wurtzite CdS
functional: HSE06+D3
formation energy: -0.74 eV per atom
lab value: formation enthalpy = -34.6 kcal/mol, or -0.75 eV/atom (291 K)

Sc4Ge3 (I-43d)
functional: r2SCAN+rVV10
shear modulus: 57 GPa
Young's modulus: 141 GPa

Ba2NiZn (R3m)
functional: r2SCAN+rVV10
shear modulus: 6 GPa
Young's modulus: 17 GPa

ZrWO5 (C2/c)
functional: HSE06 hybrid DFT
computed band gap: 4.09 eV

Pt7In3 (C2/m)
functional: r2SCAN meta-GGA
density: 17.21 g/cm³
energy above competing phases: 38 meV/atom
cohesive energy: 5.14 eV/atom
states at Fermi level: 0.51 per eV per atom

TbCoGe(101) slab (Pnma)
functional: r2SCAN meta-GGA
remark: on (101)
barrier to splitting gaseous H2O in r2SCAN: 0.00 eV

Ag3Sb4Te8 (R-3m)
functional: r2SCAN+rVV10
bulk modulus: 52 GPa

SrLaAgS3 (Pnma), elements: metals
functional: r2SCAN meta-GGA
energy of the cheapest swap of two unlike atoms: 0.21 eV

Sr7Mn4O15 (P21/c)
functional: r2SCAN+U
elongation of the equilibrium shape: 1.05
flatness of the equilibrium shape: 1.149
share of the equilibrium shape on its main form of face: 24 %
mean surface energy of the equilibrium shape: 1.18 J/m²
formation energy of a 5 nm particle: -2.584 eV per atom

Mg2AgAl (Cmcm), (112) surface
functional: r2SCAN meta-GGA
work function: 3.95 eV

Ba24Ge7MoO40 (I-4m2)
functional: r2SCANh
remark: the magnetic order is undecided
net magnetic moment: 0.03 μB per atom

CuAu2SbS4 (I-42m)
functional: HSE06 hybrid DFT
volume: 22.3 Å³ per atom